Task: estimate the r2SCAN meta-GGA result for La2GaGe2 (lanthanum gallium germanide) [Immm, orthorhombic].
Answer: ρ 6.58 g cm⁻³, energy relative to competing phases 107 meV/atom and DOS at E_F 0.61 per eV per atom